r2SCAN on HSE06 geometries predicts that an Os-for-Mg substitution in MgO in Fm-3m (charge +3, spin 3/2, about Oh symmetry, nucleus: Mg with 6 O at 2.03 to 2.18 Å, 3.06 Å from the atom with the most spin, mean of 12 alike) has an e²qQ/h for ²⁵Mg of -3.30 MHz and a Voronoi spin population of the atom of 0.004 electrons.